Crystal & System & Method & Remark & Result \\
\hline
low-density a-InGaZnO₄ (ρ = 5.24 g/cm³) & O atom (bonded to 3 In and 1 Zn; 3.51 Å from the defect) at an O vacancy (charge +2; the missing O was bonded to 2 Ga and 1 Zn; nearest metals Zn at 2.3 Å, Ga at 2.5 Å, Ga at 2.7 Å, In at 3.3 Å and Ga at 3.8 Å) & r2SCAN & such values missed their lab check; a learned potential made the glass; includes a lasting rearrangement of the glass & ¹⁷O NMR quadrupolar coupling parameter C_Q 4.11 MHz; electric field gradient asymmetry parameter 0.55 \\
In-Ga-Zn oxide (amorphous, 1:2:1 metal atomic ratio) & O atom (bonded to 2 In, 1 Ga and 1 Zn; 2.60 Å from the defect) at an O vacancy (charge 0; the missing O was bonded to 3 In and 1 Ga; nearest metals In at 1.3 Å, Ga at 2.0 Å, In at 2.4 Å, In at 2.5 Å and Zn at 3.1 Å) & LAK on r2SCAN geometries & such values missed their lab check; a learned potential made the glass & ¹⁷O NMR quadrupolar coupling parameter C_Q 1.20 MHz \\
amorphous In-Zn oxide (In:Zn = 1:5) & O atom (bonded to 4 Zn; 3.20 Å from the defect) at an O vacancy (charge +2; the missing O was bonded to 4 Zn; nearest metals Zn at 1.9 Å, Zn at 2.3 Å, Zn at 2.3 Å, Zn at 2.6 Å and Zn at 3.1 Å) & LAK on r2SCAN geometries & such values missed their lab check; a learned potential made the glass & ¹⁷O NMR quadrupolar coupling parameter C_Q 2.91 MHz \\
amorphous indium-gallium oxide (1:1 In:Ga) & O atom (bonded to 1 In and 2 Ga; 2.82 Å from the defect) at an O vacancy (charge 0; the missing O was bonded to 3 In and 1 Ga; nearest metals Ga at 1.7 Å, In at 2.0 Å, In at 2.5 Å, In at 2.7 Å and In at 3.2 Å) & r2SCAN & such values missed their lab check; a learned potential made the glass; it may ionize in a larger cell & ¹⁷O NMR quadrupolar coupling parameter C_Q 3.91 MHz; electric field gradient asymmetry parameter 0.44 \\
In-Ga-Zn oxide (amorphous, 3:1:2 metal atomic ratio) & O atom (bonded to 1 In and 2 Zn at 1.88 to 2.14 Å), quenched structure 2, no defects & r2SCAN with semicore states & such values missed their lab check; a learned potential made the glass; the sign means little, as η is near 1 & ¹⁷O NMR quadrupolar coupling parameter C_Q -1.71 MHz \\
In-Ga-Zn oxide (amorphous, 5:1:6 metal atomic ratio) & O atom (bonded to 2 In and 2 Zn; 3.75 Å from the defect) at an O vacancy (charge 0; the missing O was bonded to 1 In, 1 Ga and 2 Zn; nearest metals Ga at 1.5 Å, In at 2.0 Å, Zn at 2.1 Å, Zn at 2.8 Å and Zn at 2.9 Å) & r2SCAN & such values missed their lab check; a learned potential made the glass & ¹⁷O NMR quadrupolar coupling parameter C_Q -2.49 MHz; electric field gradient asymmetry parameter 0.39 \\
In-Ga-Zn oxide (amorphous, 1:3:6 metal atomic ratio) & O atom (bonded to 2 In, 1 Ga and 1 Zn; 2.81 Å from the defect) at interstitial H (charge -1; as H on metal; nearest metals Zn at 1.7 Å, In at 1.8 Å, In at 2.7 Å, Zn at 3.3 Å and In at 3.4 Å) & HSE06 on r2SCAN geometries & such values missed their lab check; a learned potential made the glass; usually not the lowest form at this charge & ¹⁷O NMR quadrupolar coupling parameter C_Q -2.11 MHz \\
In-Ga-Zn oxide (amorphous, 2:2:1 metal atomic ratio) & O atom (bonded to 2 In, 1 Ga and 1 Zn; 2.79 Å from the defect) at interstitial H (charge -1; as H on metal; nearest metals Ga at 1.6 Å, In at 2.5 Å, Zn at 3.3 Å, Zn at 3.3 Å and In at 3.3 Å) & LAK on r2SCAN geometries & such values missed their lab check; a learned potential made the glass; usually not the lowest form at this charge & ¹⁷O NMR quadrupolar coupling parameter C_Q 3.00 MHz \\